* Al2O3/Al0.25Ga0.75N(0001) interface, O atom (bonded to 2 Al at 1.70 to 1.73 Å with an angle of 133°; 1.5 Å from the defect's centre; 4.9 Å into the amorphous Al2O3 from the interface at the Ga face (0001) of Al0.25Ga0.75N) at an O vacancy (charge +1; spin moment 1 μB; 4.8 Å into the amorphous Al2O3 from the interface at the Ga face (0001) of Al0.25Ga0.75N) in a stack: PBEsol ΔSCF on HSE06 geometries (remark: atoms' shifts narrowly missed their lab check; one small model of the interface; the glass has partly ordered; the mean of any spin-split line; atoms move off their sites) O 1s CLS vs. the same atom with the defect absent 0.66 eV
* gaseous Si(NCO), name: (isocyanato)silicon: binary-encounter-Bethe (BEB) theory on Hartree-Fock orbitals with an ωB97M-V threshold (remark: not checked against measurements) 8 eV total electron ionisation (EI) cross-section 0.250 Å², 10 eV total electron ionisation (EI) cross-section 0.690 Å², 12 eV total electron ionisation (EI) cross-section 1.08 Å², 15 eV total electron ionisation (EI) cross-section 1.97 Å², 20 eV total electron ionisation (EI) cross-section 3.45 Å², 30 eV total electron ionisation (EI) cross-section 5.63 Å²
* interstitial H2 molecule in 4:2:3 amorphous In-Ga-Zn oxide (ratio In:Ga:Zn), averaged over void-adjacent sites: DD-PBE0 (remark: a learned potential made the glass; not checked against measurements) minimum energy barrier for a single hop from H2 to one H on a metal atom plus a hydroxyl, charge 0 0.47 eV, lowest Em (single H2 hop, q = 0) 1.47 eV
* NiSi (Pnma, No. 62), neutral missing Si atom: r²SCAN (remark: not checked against measurements) formation energy relative to bulk Si 1.65 eV
* amorphous SiO2 film surface with an areal OH density of 4.1/nm², reaction C2H3O2* + H* → AcOH at a full inhibitor layer of acetic acid (bound by AcOH + OH* → C2H3O2* + H2O; 3.4 per nm²), simulation cell cross-section 1.45 nm²: transition-state theory on ωB97M-V//r2SCAN+rVV10 (remark: r2SCAN+rVV10 missed its lab check on layers' densities and losses; one patch of a glass that a learned potential made; the slab has a lower form) forward activation energy from the Arrhenius equation at 250 °C 1.50 eV, log10 of the forward rate constant in s⁻¹ at 250 °C -1.3, decadic logarithm of the reverse reaction rate constant, k in s⁻¹, at 250 °C 6.2, EA (Arrhenius) for volatile product desorption at 250 °C 0.70 eV, 250 °C desorption rate constant of the gaseous product, as log10(k/s⁻¹) 10.3
* germanium at the coincidence-lattice interface between the (001) faces of Mo and TiN, A = 0.79 nm² per solute, coincidence lattice of 8:9 surface meshes, azimuthal rotation 45°, TiN strained by -0.7% and -0.7%: RPBE (remark: not checked against measurements; an idealized interface, with no sites tried inside the TiN) segregation energy at the most stable site, relative to a substitutional site in bulk Mo (negative = favorable segregation) -1.67 eV
* CuInP2S6-type monolayer of CuInP2Se6 in its polar form, the polar form is taken with its dipole pointing up, in an applied vertical field D/ε0, positive upward, atoms held fixed, steps are vacuum above minus below, without the applied field's own drop: r2SCAN+rVV10 (remark: not checked against measurements) Δφ (D/ε0 = 2 V/nm) 1472.0 mV
* diamond cubic Si (Fd-3m, No. 227), substitutional Cu dopant, charge 0, spin 1/2, about Cs symmetry, nucleus: Si with 3 Si at 2.34 to 2.37 Å and 1 Cu at 2.37 Å, with the most spin, mean of 2 alike: DD-PBE0 on HSE06 geometries (remark: not the lowest state that a search found; not HSE06's ground state; may be spin-contaminated; sensitive to the k-mesh; rough, as it's sensitive to the k-mesh; the isotropic part lacks core polarization) isotropic hyperfine interaction with the ²⁹Si nucleus -87.3 MHz, anisotropic part b of the silicon-29 hyperfine interaction (where A∥ = a + 2b) -21.6 MHz
* aqueous-phase Si–Cl hydrolysis of SiH3-Cl by H2O, 3 additional explicit water molecules, pure water, associative mechanism: ωB97M-V/SMD//B3LYP-D4 (remark: this method missed its lab check; no saddle was found, so a constrained structure stands in for it) electronic energy of transition state 1 (silicon–oxygen bond formation) referenced to the infinitely separated reactants -12.5 kJ mol⁻¹
* gas-phase dissociative electron attachment e⁻ + Ru(C2Me2)(CO)3 → Ru(CO)3⁻ + MeC≡CMe, C2Me2: 2-butyne: r2SCAN-D4//ωB97X-D3(BJ) (remark: not checked against measurements) thermodynamic threshold (T = 0 K) 0.06 eV
* the gas-phase reaction Bi(vinyl)3 → Bi(vinyl)2 + vinyl: a collision-limit estimate on CCSD(T)//PBE0-D3(BJ) (remark: not checked against measurements) log₁₀ of the upper-bound high-pressure-limit rate coefficient in s⁻¹ at 200 °C -6.7, log₁₀ of the upper-bound high-pressure-limit rate coefficient in s⁻¹ at 300 °C -2.2, log₁₀ of the upper-bound high-pressure-limit rate coefficient in s⁻¹ at 400 °C 1.0
* gas-phase dissociative electron attachment e⁻ + 1,4-C6H4(NH2)2 → C6H6N (SMILES Nc1cc[c]cc1) + NH2⁻, parent molecule: 1,4-diaminobenzene: PBE0-D3(BJ)//ωB97X-D3(BJ) (remark: not checked against measurements) thermodynamic threshold (T = 0 K) 3.82 eV